Computed values

Te₂SO₇ (space group #31) was studied in r²SCAN+rVV10, where its bulk modulus equals 38 GPa.
Within r2SCAN, Ag6ZnIn3 (space group P21/m) is found to have a volume of 18.6 Å³/atom.
The (0001) surface of GaSiTe (space group #166) was studied in the study of adsorption in HSE06 (starting from r²SCAN+rVV10's structures), where its adsorption energy of H by HSE06 equals 1.94 eV.
LaBiO₂I₂ (space group #99) was studied in optB86b-vdW, where its formation energy equals -1.97 eV/atom.
Ag2InGaO4 (space group P2/m) was studied in r2SCAN, where its density equals 7.23 g/cm³, its energy above competing phases equals 27 meV/atom and its cohesive energy equals 4.08 eV/atom.
Within BEEF-vdW, on RPBE's structures, the (100) surface of thiospinel NiRh₂S₄ is found to have an adsorption energy of H by BEEF-vdW of 0.00 eV.
Within r2SCAN, the O interstitial in Sc₃Ge₄ (space group #63) is found to have a binding energy of one added O atom of 3.49 eV, a volume that one added O atom takes up of 10.8 Å³ and a change of the cell's net moment with one O atom added of 0.00 μB.
Within RPBE, the (111) surface of Sr₁₉In₈N₇ (space group #225) is found to have an adsorption energy of whole N2 in RPBE of -0.40 eV.
Within r²SCAN+rVV10, ZrSeCl (space group #59) is found to have a net magnetic moment of 0.00 μB/atom.
Within r²SCAN+D4, the (01-13) surface of AuGeTe (space group #164) (remark: perhaps lowered by a distortion) is found to have a surface energy of 0.14 J/m2.
Within r2SCAN, the (112) surface of Ta5W3 (space group P4/mmm) is found to have a work function of 4.18 eV.
Within r2SCAN, La₂ZnO₄ (space group #138) is found to have a volume of 14.1 Å³/atom.
Within r2SCAN, the (100) surface of CaThMn₄Ge₄ (space group #65) is found to have a work function of 2.88 eV.
Within r2SCAN, Cu₇Mn₁₁O₂₄ (space group #1) is found to have a density of 5.57 g/cm³, an energy above competing phases of 14 meV/atom and a cohesive energy of 4.77 eV/atom.
The (10-11) surface of Nd₆Ge₃S₁₄ (space group #143) was studied in r²SCAN+rVV10 (remark: may be polar), where its surface energy equals 0.87 J/m2.
Within r²SCAN+rVV10, the C interstitial in Cd₂Zn₂Te₃Se (space group #5) is found to have a volume that one added C atom takes up of 7.0 Å³ and a change of the cell's net moment with one C atom added of 0.00 μB.
Bi2W3O10(TeO3)2 (space group C2/c) was studied in r²SCAN+rVV10, where its volume equals 13.6 Å³/atom.
The (11-1) surface of Th5Co2 (space group C2/c) (no spin) was studied in r2SCAN, where its surface energy equals 1.22 J/m2.
Within r2SCAN, HfZr₅N₃ (space group #65) is found to have a volume of 16.0 Å³/atom.
Ag₂GeTeSe₂ (space group #44) was studied in r²SCAN+rVV10, where its density equals 5.86 g/cm³, its energy above competing phases equals 38 meV/atom, its cohesive energy equals 3.20 eV/atom and its states at Fermi level equals 0.01 per eV per atom.
The (0001) surface of Ti₄CN₃ (space group #166) was studied in the study of adsorption in the RPA (on RPBE's orbitals and structures), where its energy of CO on one atom less that at its best other site, in the RPA equals 0.70 eV.
Within r2SCAN, a neutral Hf vacancy in Hf2Rh3In2 (space group Pn-3m) is found to have a change of the net moment by a vacancy of 0.00 μB.
Within the study of a defect (r²SCAN, against HSE06's band edges), the Si interstitial in MgTa₂N₄ (space group #63) is found to have a defect's formation energy in mid-gap, under the growth that favours it of -1.12 eV and an interstitial's formation energy in mid-gap, from its element of -3.47 eV.
Within r2SCAN, the (010) surface of Ba₈Sr₇Bi₈PdIn₈O₄₈ (space group #1) (remark: may be polar) is found to have a surface energy of 1.04 J/m2.